At the RPBE level, C$_2$H$_4$(ads) on clean Al(111) (coverage 0.91 per nm², intact) shows a shortest bond from adsorbate C to surface Al of 2.07 Å.
According to HSE06, interstitial W in zinc-blende GaAs (F-43m) (charge +3, spin 3/2, about Td symmetry, nucleus: Ga with 4 As at 2.37 to 2.53 Å and 1 W at 2.69 Å, 2.69 Å from the atom with the most spin, mean of 4 alike) has a N↑ − N↓ in the atom's Voronoi cell of 0.029 electrons, a net s-electron spin within the atom's projector augmented-wave sphere of -0.009 electrons, a p-orbital spin population in the atom's PAW sphere of -0.013 electrons and a d contribution to the site's PAW-sphere spin magnetisation of 0.029 electrons.
According to optB88-vdW//rev-vdW-DF2, the reaction of adsorbed Al(CH$_3$)$_2$ with adsorbed CuCl to form adsorbed Al(CH$_3$)$_2$Cl and an adsorbed copper atom on Al/Cu-terminated θ-CuAl$_2$(101) (remark: the same calculation in rev-vdW-DF2 missed its lab check; the saddle is only one stage's, and another may be higher; DFT didn't follow the whole path; the top lies below the separated reactants or products) has an activation energy E$_a$ (reference: reactants adsorbed separately) of -0.08 eV.
According to HSE06 ΔSCF on r²SCAN+rVV10 geometries, a C atom (bonded to H, 2 C and Hf) of intact adsorbed HfCp(NMe2)3 on bare β-Ga2O3(010) (coverage 0.73 per nm²) (remark: its lab check passed, but had no case like this; the surface is metastable, as it has a lower form; partly dissociated, with a bond stretched by over 18%; a bond of the surface opens) has a C 1s binding energy (referenced to the vacuum level of the adsorbate-free surface, calibrated to one measured line) of 289.41 eV.